DFT results

Formula; Case; Theory; Remark; Isotropic ³¹P hyperfine coupling constant [MHz]; Axial hyperfine parameter b of phosphorus-31 (with A∥ = a + 2b) [MHz]
GaP; vacancy on the Ga sublattice neighboring H in an interstitial position, charge 0, spin 1, about C3v symmetry, nucleus: P with 4 Ga at 2.36 to 2.37 Å, 3.9 Å from the atom with the most spin, mean of 3 alike; HSE06; the isotropic part lacks core polarization; 9.57; 6.22